r2SCAN gives Ti3InGa2 in P4/mmm a ΔHf of -0.44 eV per atom.

PET-MAD-S 1.6 (machine-learned potential) predicts that Cl6K2S in No. 225 has an isotropic shear modulus μ (Hill approximation) of 10.84 GPa, a VRH Young's modulus of 26.91 GPa, an elastic tensor component C11 of 27.43 GPa, an elastic tensor component C12 of 12.30 GPa, an elastic tensor component C44 of 13.79 GPa and a Poisson's ratio (Voigt–Reuss–Hill average) of 0.241.

PBEsol gives SrAl4 in I4/mmm a polarization-averaged intraband plasma energy of 5.896 eV, an in-plane Drude plasma frequency of 5.073 eV, a ħω_p,c of 7.267 eV, a ⟨ρλ⟩ (orientational average) of 11.94 10⁻¹⁶ Ω m², a basal-plane ρλ of 15.87 10⁻¹⁶ Ω m² and a c-axis resistivity scaling figure of merit (ρ0λ) of 7.978 10⁻¹⁶ Ω m².

MACE-MPA-0 (machine-learned potential) gives Mo4W5 in No. 139 (at 10 GPa) (remark: without LO-TO splitting) a highest phonon wavenumber at q = 0 (without LO–TO splitting) of 265 cm-1.